First-principles data

Compound & Space group & Case & Theory & Remark & Formation energy per atom [eV/atom] & measured \\
\hline
SnSi3CGe3 & P3m1 & - & SCAN+rVV10 & - & 0.23 & - \\
orthorhombic Ru2VO6 & Cmmm & - & HSE06 hybrid DFT & doubtful: it includes the strain energy of another functional's geometry & -1.43 & - \\
monoclinic LiBi2NbSe6 & C2/m & - & mBEEF & doubtful: it includes the strain energy of another functional's geometry & -0.45 & - \\
Li2CaAsP & I4mm & - & RPA@r2SCAN & - & -0.90 & - \\
tetragonal Lu4FeZn3 & P4/mmm & - & MS1 & - & -0.28 & - \\
tetragonal Mg2ScPd3 & P4/mmm & - & BEEF-vdW & - & -0.79 & - \\
tetragonal Ba2YAgO4 & P4/mmm & - & SevenNet-0 (machine-learned potential) & - & -2.42 & - \\
cubic TaNi2 & Fd-3m & - & SevenNet-l3i5 (machine-learned potential) & - & -0.25 & - \\
SrPtZn4 & P-6m2 & - & r2SCAN meta-GGA & - & -0.43 & - \\
V5CrAs4 & P4/m & - & DFT (PBE) & - & -0.41 & - \\
trigonal W3S4Se2 & P3m1 & - & HSE06+D3(BJ) & doubtful: it includes the strain energy of another functional's geometry & -0.83 & - \\
LiGaPb2O6 & P-31m & - & LAK & doubtful: it includes the strain energy of another functional's geometry & -1.35 & - \\
Zr2GaC MAX phase & - & - & r2SCAN meta-GGA & - & -0.87 & - \\
Ir2Pt2Cu3 & C2/m & - & DFT (PBEsol) & - & 0.04 & - \\
rhombohedral CdZn4Se4Te & R3m & - & WC & doubtful: it includes the strain energy of another functional's geometry & -0.50 & - \\
thallium cadmium fluoride fluoroperovskite & Pm-3m & - & MS1 & - & -1.95 & - \\
Pt5CoAl4 & P4/mmm & - & DFT-LDA & doubtful: it includes the strain energy of another functional's geometry & -0.74 & - \\
orthorhombic GeSi4C & Imm2 & - & r2SCAN+rVV10 & doubtful: it includes the strain energy of another functional's geometry & 0.17 & - \\
Hf5N4 & I4/m & - & SCAN+rVV10 & doubtful: it includes the strain energy of another functional's geometry & -1.82 & - \\
rhombohedral MgLu2SiO6 & R-3 & - & r2SCAN meta-GGA & - & -3.42 & - \\
tetragonal LuCu2Ni2In & P-4m2 & - & PET-OMat-S (machine-learned potential) & - & -0.34 & - \\
trigonal Zr2TiSe3Te3 & P3m1 & - & r2SCAN+D3(BJ) & - & -1.24 & - \\
orthorhombic In2Al2NP3 & Pmm2 & - & HSE06 hybrid DFT & doubtful: it includes the strain energy of another functional's geometry & -0.46 & - \\
Sr2Pt4Si3 & I-4m2 & - & DFT (PBEsol) & - & -0.86 & - \\
hexagonal LaCl3 (lanthanum(III) chloride) & P63/mmc & - & SevenNet-0 (machine-learned potential) & - & -2.37 & LaCl3 (P63/m): formation enthalpy = -2.858 eV/atom (298 K) \\
MgZn3S3Te & P3m1 & - & MS-B86bl & doubtful: it includes the strain energy of another functional's geometry & -0.77 & - \\
rhombohedral SnHg2Zn2Se5 & R3m & - & MS0 & doubtful: it includes the strain energy of another functional's geometry & -0.34 & - \\
trigonal Pb2Hg3ZnS6 & P3m1 & - & HSE06 hybrid DFT & - & -0.34 & - \\
cubic Pb2HfTiO6 & Fm-3m & - & MACE-MPA-0+D3(BJ) (machine-learned potential) & - & -2.63 & - \\
tetragonal Nb2MoIr & P4/mmm & - & WC & doubtful: it includes the strain energy of another functional's geometry & -0.28 & - \\
hexagonal Ti3Se2Te4 & P-6m2 & - & r2SCAN+rVV10 & - & -0.84 & - \\
orthorhombic SrScS2 & Imma & ordered variant in C2/m & MS2 & doubtful: it includes the strain energy of another functional's geometry & -2.01 & - \\